Simulation summary

orthorhombic RuB2, Si(Ru), 1 of 8 replaced / LDA / DOS near EF (about ±0.4 eV) 0.266 states/eV per atom
La8Rh5Ag (I-4), Ir substituting for Rh (site 2 of 2), 1 in 10 / HSE06 / DOS near EF (about ±0.4 eV) 0.462 states/eV per atom
Mn2CoNi (I-4m2) / PET-OMat-S (machine-learned potential) / V/N 11.2 A^3/atom
Ba-Au-In compound Ba3Au2In7 (C2/m), V(Ba)^0 (16-fold site), supercell size: 36 atoms, reference: pure elements / HSE06 (remark: doubtful: it includes the strain energy of another functional's geometry) / formation enthalpy 2.03 eV
La-Ag-Ga compound La2AgGa2 (P4/mbm), (100) face, film thickness 14.2 Å / r2SCAN / DOS near EF (about ±0.2 eV) 0.958 states/eV per atom
CaAgBi (Cmc21) / WC / calculated Eg 0.00 eV
lead cadmium selenide PbCdSe2 (R3m), Sb(Se) (3-fold site), 1 of 14 replaced / rVV10 / net magnetic moment of the simulation cell (spin only) 0.978 μB / largest local spin magnetic moment μ_spin 0.275 μB
palladium silver gallium fluoride PdAg2GaF6 (P-1), Pd(Ag)^0, 30-atom supercell / r2SCAN / average outward breathing displacement of the defect's nearest neighbours -0.056 angstrom / maximum host-atom displacement 0.339 angstrom
Sc-Ru-Al compound Sc2Ru3Al (Cmmm), (100) face, film thickness 4.3 Å / r2SCAN / specific surface energy 2.15 J/m^2
Pt-Ni-Al compound Pt3NiAl5 (P3m1), Pb(Al) (site 4 of 5), 1 of 20 replaced / PBEsol / ΔE_sub 1.73 eV
magnesium silver gallium sulfide Mg2AgGaS4 (I-42m), (100) face, film thickness 14.2 Å / TASK / ionization energy 6.62 eV
Hf2TiSe3Te3 (P3m1), V(Se)^0 (site 3 of 3), supercell size: 36 atoms, reference: pure elements / PET-OMat-S (machine-learned potential) (remark: doubtful: it includes the strain energy of another functional's geometry) / formation enthalpy 3.47 eV
GeSi7C7Sn (R3m), As(C) (site 4 of 7), dopant: As, 3.57% / PBEsol / DOS near EF (about ±0.4 eV) 0.125 states/eV per atom
Ag2HgSiSSe3 (Cm), As(S), 1 of 4 replaced / MACE-MPA-0 (machine-learned potential) / ΔE_sub 1.05 eV
TlHF2 (I4/mcm), (100) face, film thickness 11.7 Å / PBEsol / ionization energy 6.89 eV
Sc-Pd compound Sc2Pd (Fd-3m), Hf(Sc) (14-fold site), 1 of 16 replaced / vdW-DF3-opt1 / ΔE_sub 0.36 eV
Sn2Si5C6Ge (R3m), B(C) (site 4 of 6), 1 of 18 replaced / BEEF-vdW / DOS near EF (about ±0.4 eV) 0.057 states/eV per atom
Y-Ir-In compound Y2IrIn (P4/mmm), Zn(In), 1 of 8 replaced / PBEsol / ΔE_sub 0.56 eV
W-Ni-Ir-Co compound W2Ni3IrCo2 (Pm) / HSE06 (remark: doubtful: the cells may be in different spin or electronic states, so their differences needn't come from the stated change) / V/N 11.9 A^3/atom
platinum germanide Pt2Ge (P31m), Na(Ge) (site 1 of 2), 1 of 9 replaced / PBEsol / DOS near EF (about ±0.4 eV) 0.403 states/eV per atom
V-Mn-Al compound VMn2Al5 (I4/mmm), (100) face, film thickness 3.8 Å / PBEsol (remark: doubtful) / total magnetic moment per atom 0.52 Bohr magnetons per atom
Ta4SnC2As (P-6m2), W(Ta) (site 1 of 2), 1 of 16 replaced / HSE12s / DOS near EF (about ±0.4 eV) 0.334 states/eV per atom
Ca-Pb compound CaPb3 (Pm-3m), V(Ca)^0, 32-atom supercell / vdW-DF2 (remark: doubtful) / DOS near EF (about ±0.4 eV) 0.537 states/eV per atom
In2Ga4Te3S3 (Cm) / HSE06+D3 / V/N 27.6 A^3/atom
KYO2 (P63/mmc), (11-20) surface, 8.6 Å film / r2SCAN / ionization energy 3.26 eV
CuCNSe (Cmc21) / HSE06 / calculated Eg 3.10 eV
HfTi2S6 (C2/m) / rev-vdW-DF2 / E_onset (α = 10 μm⁻¹) 1.041 eV / reflectance at 589 nm 46.91 % / 589 nm refractive index 2.804 / 589 nm extinction coefficient 2.580 / 193 nm refractive index 1.634 / 193 nm extinction coefficient 1.582
molybdenum oxide MoO2, (111)-oriented film, ~8 Å thick / r2SCAN / largest local spin magnetic moment μ_spin 1.832 μB
W-Mo-Ru compound WMo2Ru5 (Fmm2), Mo(W)^0, 32-atom supercell / r²SCAN+SOC / DOS near EF (about ±0.4 eV) 0.809 states/eV per atom
scandium indium aluminum nitride ScIn3Al4N8 (P3m1) / r2SCAN / unit-cell parameter a 3.313 angstrom / cell parameter along the c axis 21.56 angstrom
ordered Sc0.5Al0.5N (P3m1), (11-20) face, film thickness 6.6 Å / PBEsol / CBM depth below vacuum 2.21 eV
potassium barium ruthenium oxide KBa3Ru2O9 (P-3m1), S(O) (5-fold site), 1 of 18 replaced / r2SCAN (remark: not the ground state) / DOS near EF (about ±0.4 eV) 0.336 states/eV per atom / largest local spin magnetic moment μ_spin 1.493 μB